Calculated properties

monoclinic Zn3Au2Y2 (#12) was studied in PET-MAD-S 1.6 (machine-learned potential), where its VRH shear modulus G equals 31.32 GPa, its aggregate Young's modulus Y (VRH) equals 83.94 GPa, its VRH Poisson's ratio equals 0.340, its v_L (polycrystal) equals 3.729 km/s, its shear sound speed (polycrystalline) equals 1.835 km/s and its θ_D^el equals 227.6 K.